First-principles data

crystal & symmetry & functional & D_calc [g/cc] & mean distance to the closest neighbouring atom [Å] & unit-cell edge length a [Å] & min. NN distance for Si [Å] & measured \\
\hline
rock-salt SiC & Fm-3m & PBE & 3.991 & 2.028 & 4.056 & 2.028 & SiC (trigonal): density 3217 kg/m³, or 3.217 g/cm³ (293 K) \\